Computed values

Calculations on a gain peak (mostly the antisymmetric C-H stretch of CH3 bonded to C) in the infrared difference spectrum (after less before, reacting groups only, field normal to the surface, 20 cm-1 line width) of the step Ru(EtCp)2 → C14H17Ru* + H* (Ru(EtCp)2 dissociates at a C-H bond of an ethyl's CH3) on bare Ir(111) surface (cell area 1.0 nm²) with r2SCAN+rVV10 (remark: such values missed their lab check in r2SCAN+rVV10; the product may have lower forms) yield a harmonic vibrational frequency of 3067 cm⁻¹. Calculations on the O<sub>P</sub>–P<sub>In</sub> complex in InP (charge +3, C3v symmetry, further mode above the host's phonon bands: the 3rd highest of 3, largest on a P with 4 In as neighbours) with r2SCAN yield a harmonic frequency of 355 cm⁻¹. With rev-vdW-DF2, we obtain for the band of the skeletal bend at CH bonded to two C and O (mixed with the skeletal bend at Hf bonded to five O; rock of CH3 bonded to C; the higher in wavenumber of 2 such; 4 modes per cell) at the reacting site after the step O-H* + Hf(OiPr)4 → O-Hf(OiPr)3* + iPrOH on hydroxylated α-cristobalite SiO<sub>2</sub>(101) (single silanols, 4.9 OH/nm²) (cell area 1.6 nm²) (remark: such values missed their lab check in r2SCAN+rVV10; the product may have lower forms) an intensity-weighted band centre (harmonic) of 451 cm⁻¹. Calculations on the band of the O-H stretch of hydrogen-bonded OH bonded to two Hf (one mode per cell) at the reacting site after the step O-H* + ZrCl4 → O-ZrCl3* + HCl on (-111) facet of monoclinic HfO<sub>2</sub> hydroxylated to 2.3 terminal and 2.3 bridging OH sites per nm² (cell area 1.3 nm²) with rev-vdW-DF2 (remark: such values missed their lab check in r2SCAN+rVV10; the product may have lower forms) yield a harmonic vibrational frequency of 2903 cm⁻¹.